First-principles data

At the r²SCAN+rVV10 level, Cs1 F2 N3 P2 (space group P31m, #157) shows a heat of formation of -1.57 eV atom⁻¹. According to r²SCAN, intermetallic FeIr (space group Pm$\bar{3}$m, #221) has an average volume per atom of 13.4 Å3/atom.